With r²SCAN, we obtain for Li2HP3O9 (P1) an electron mass (at 3° from a) of 0.51 m_e, an electron mass (at 13° from [01−1]) of 0.57 m_e and an electron mass (at 13° from [011]) of 0.73 m_e.
With r²SCAN+rVV10, we obtain for monoclinic Rb<sub>2</sub>BiPuTe<sub>4</sub> (P2/m) an electron mass (along b) of 3.0 m_e.
With r²SCAN, we obtain for PdSi64 (R-3m) an electron mass (in the ab plane) of 0.34 m_e and an electron mass (along c) of 0.30 m_e.
With r²SCAN, we obtain for monoclinic LiSr<sub>2</sub>GeH (P2<sub>1</sub>/m) an electron mass (at 8° from a) of 0.55 m_e, an electron mass (along b) of 0.69 m_e and an electron mass (at 8° from the normal to the ab plane) of 1.6 m_e.
With r²SCAN, we obtain for monoclinic Li<sub>4</sub>CrTi<sub>3</sub>S<sub>8</sub> (Cm) an electron mass (along b) of 0.60 m_e, an electron mass (at 5° from c) of 1.3 m_e and an electron mass (at 5° from the normal to the bc plane) of 14 m_e.
With r²SCAN+rVV10, we obtain for monoclinic PbHfBr<sub>6</sub> (C2/m) an electron mass (at 6° from [101]) of 0.77 m_e, an electron mass (at 7° from [10−1]) of 1.5 m_e and an electron mass (along b) of 11 m_e.
With r²SCAN+rVV10, we obtain for rhombohedral PbBi<sub>6</sub>Te<sub>10</sub> (R-3m) an electron mass (in the ab plane) of 0.16 m_e and an electron mass (along c) of 6.9 m_e.
Calculations on C4H3BrN2 (P21/c) with r²SCAN+rVV10 yield an electron mass (at 15° from the normal to the bc plane) of 2.3 m_e, an electron mass (at 15° from c) of 4.7 m_e and an electron mass (along b) of 38 m_e.
With r²SCAN, we obtain for monoclinic BaCu<sub>2</sub>F<sub>8</sub> (C2) an electron mass (at 3° from a) of 3.7 m_e and an electron mass (at 3° from the normal to the ab plane) of 17 m_e.
With r²SCAN+rVV10, we obtain for Fr4ZrSe4 (I-42m) an electron mass (in the ab plane) of 0.44 m_e and an electron mass (along c) of 0.48 m_e.
With r²SCAN+rVV10, we obtain for Ag14Sn2Te9 (P-1) an electron mass (at 18° from the normal to the ac plane) of 0.13 m_e, an electron mass (at 18° from a) of 0.16 m_e and an electron mass (at 8° from the normal to the ab plane) of 0.77 m_e.
Calculations on orthorhombic VWO<sub>4</sub> (Pna2<sub>1</sub>) with r²SCAN+U yield an electron mass (along c) of 1.3 m_e, an electron mass (along a) of 1.4 m_e and an electron mass (along b) of 7.2 m_e.
Calculations on BaCo2(PO4)2 (P21/c) with r²SCAN+U yield an electron mass (along c) of 43 m_e.
With r²SCAN, we obtain for Zn(OH)2 (P212121) an electron mass (along c) of 0.42 m_e, an electron mass (along b) of 0.43 m_e and an electron mass (along a) of 0.45 m_e.
Calculations on rhombohedral CuScTe<sub>2</sub> (R3m) with r²SCAN+rVV10 yield an electron mass (in the ab plane) of 0.51 m_e and an electron mass (along c) of 1.1 m_e.
Calculations on monoclinic TlCoF<sub>5</sub> (C2/c) with r²SCAN+U yield an electron mass (at 2° from c) of 0.53 m_e and an electron mass (across that direction) of 0.62 m_e.